Se3Te2 [Cc] by r2SCAN+D3(BJ) => reciprocal of the direction-averaged inverse hole effective mass 0.864 m₀
BiS₃Sc [P-1] by DFT-r2SCAN => reciprocal of the direction-averaged inverse hole effective mass 0.491 m₀